Calculated properties

## adsorbed MoCl5 on hydroxylated hexagonal-phase La2O3(0001) with a hydroxyl density of 10.0 OH nm⁻², undissociated, 0.83 molecules/nm²
r2SCAN+rVV10 results
remark: one of several forms of this termination; the surface is metastable, as it has a lower form; a bond of the surface opens
deformation energy of the surface: 2.82 eV
deformation energy of the adsorbate: 1.79 eV
interaction energy of the deformed adsorbate and surface: -9.13 eV
nonlocal dispersion term of the adsorption energy: -0.56 eV
zero-point energy change on adsorption: 0.02 eV
highest harmonic wavenumber of the adsorbate: 834 cm-1

## CH4 adsorbed on bare NiO(100), coverage 0.73 per nm², intact
r2SCAN+rVV10 results
remark: no Hubbard U
deformation energy of the surface: 0.01 eV
deformation energy of the adsorbate: 0.01 eV
interaction energy of the deformed adsorbate and surface: -0.28 eV
nonlocal dispersion term of the adsorption energy: -0.13 eV
zero-point energy change on adsorption: 0.03 eV
highest harmonic wavenumber of the adsorbate: 3148 cm-1

## C2H6 adsorbed on fluorinated bixbyite In2O3(111), with 3.4 bridging F per nm², coverage 0.56 per nm², intact
r2SCAN+rVV10 results
deformation energy of the surface: 0.01 eV
deformation energy of the adsorbate: 0.02 eV
interaction energy of the deformed adsorbate and surface: -0.48 eV
nonlocal dispersion term of the adsorption energy: -0.23 eV

## CoCp(CO)2 adsorbed on bare Al(111), coverage 0.91 per nm², intact
r2SCAN+rVV10 results
remark: partly dissociated, with a bond stretched by over 18%
deformation energy of the surface: 0.26 eV
deformation energy of the adsorbate: 4.54 eV
interaction energy of the deformed adsorbate and surface: -6.11 eV
nonlocal dispersion term of the adsorption energy: -0.52 eV

## CF4 adsorbed on the clean In0.5Ga0.5As(110) surface, undissociated, 0.69 molecules/nm²
r2SCAN+rVV10 results
remark: the alloy is an ordered stand-in
deformation energy of the surface: 0.00 eV
deformation energy of the adsorbate: 0.01 eV
interaction energy of the deformed adsorbate and surface: -0.25 eV
nonlocal dispersion term of the adsorption energy: -0.16 eV
zero-point energy change on adsorption: 0.01 eV
highest harmonic wavenumber of the adsorbate: 1255 cm-1

## O2 adsorbed on graphite(0001), undissociated, 0.77 molecules/nm²
r2SCAN+rVV10 results
deformation energy of the surface: 0.00 eV
deformation energy of the adsorbate: 0.00 eV
interaction energy of the deformed adsorbate and surface: -0.13 eV
nonlocal dispersion term of the adsorption energy: -0.09 eV
zero-point energy change on adsorption: 0.01 eV
highest harmonic wavenumber of the adsorbate: 1572 cm-1

## EtOH adsorbed on GaN(0001), with three F for every four top Ga atoms, undissociated, 0.95 molecules/nm²
r2SCAN+rVV10 results
remark: the slab has an unscreened polarization field; a bond of the surface opens
deformation energy of the surface: 0.75 eV
deformation energy of the adsorbate: 0.12 eV
interaction energy of the deformed adsorbate and surface: -2.98 eV
nonlocal dispersion term of the adsorption energy: -0.23 eV

## pyrrole adsorbed on bare monoclinic HfO2(-111), coverage 0.76 per nm², intact
r2SCAN+rVV10 results
deformation energy of the surface: 0.30 eV
deformation energy of the adsorbate: 0.11 eV
interaction energy of the deformed adsorbate and surface: -1.75 eV
nonlocal dispersion term of the adsorption energy: -0.45 eV

## aniline adsorbed on amorphous Ta2O5 with 4.7 OH per nm², coverage 0.79 per nm², intact
r2SCAN+rVV10 results
remark: one small patch, and a learned potential made the glass; the surface is metastable, as it has a lower form
deformation energy of the surface: 0.33 eV
deformation energy of the adsorbate: 0.10 eV
interaction energy of the deformed adsorbate and surface: -1.76 eV
nonlocal dispersion term of the adsorption energy: -0.46 eV

## BCl3 on Cl-terminated Ge(111), all top-layer Ge dangling bonds capped by Cl, undissociated, 0.80 molecules/nm²
r2SCAN+rVV10 results
deformation energy of the surface: 0.00 eV
deformation energy of the adsorbate: 0.00 eV
interaction energy of the deformed adsorbate and surface: -0.28 eV
nonlocal dispersion term of the adsorption energy: -0.19 eV
zero-point energy change on adsorption: 0.01 eV
highest harmonic wavenumber of the adsorbate: 945 cm-1

## HCOOH over fluorinated rutile SnO2(110) bearing F at 4.7 nm⁻² in terminal and 4.7 nm⁻² in bridging sites, undissociated, 0.78 molecules/nm²
r2SCAN+rVV10 results
deformation energy of the surface: 0.89 eV
deformation energy of the adsorbate: 0.21 eV
interaction energy of the deformed adsorbate and surface: -1.84 eV
nonlocal dispersion term of the adsorption energy: -0.23 eV
zero-point energy change on adsorption: 0.06 eV
highest harmonic wavenumber of the adsorbate: 3262 cm-1

## CoCp(CO)2 adsorbed on α-cristobalite SiO2(101) with 4.9 Si-CH3 per nm², undissociated, 0.61 molecules/nm²
r2SCAN+rVV10 results
deformation energy of the surface: 0.05 eV
deformation energy of the adsorbate: 0.00 eV
interaction energy of the deformed adsorbate and surface: -0.54 eV
nonlocal dispersion term of the adsorption energy: -0.36 eV